When HfGe2SiO8 (Pm, No. 6) (+1.6% biaxial strain in the (001) plane) is calculated with LDA (remark: doubtful: it includes the strain energy of another functional's geometry), the strain-induced change in total energy is 8.175 meV per atom.